Calculated properties

We ran Boltzmann equation in r2SCAN, with O's mass set to 64 on LaYO4 (P2_1/m, No. 11) (temperature: 300, mass of: O, mass: 64.0) and found that its wave-like tunneling fraction of the lattice thermal conductivity at 300 K from the Boltzmann transport equation in r2SCAN with the mass of one element altered is 7.00 %, its r2SCAN BTE 4ph share of heat-carrying phonon scattering at T = 300 K with mass substitution on one element is 7.8 %, its κ-weighted median phonon MFP at 300 K with mass substitution on one element (Boltzmann transport, r2SCAN meta-GGA) is 14.4 nm, its a-axis lattice thermal conductivity κ_lat at 300 K with mass substitution on one element (r2SCAN, phonon BTE) is 4.95 W/m·K, its b-axis lattice thermal conductivity at 300 K (BTE, r2SCAN) with the atomic mass of one element changed is 5.22 W/m·K and its c-axis lattice thermal conductivity at 300 K from the Boltzmann transport equation in r2SCAN with the atomic mass of one element altered is 4.04 W/m·K.

When orthorhombic MnFeP (Pnma) is calculated with r²SCAN, the incompressibility is 188 GPa.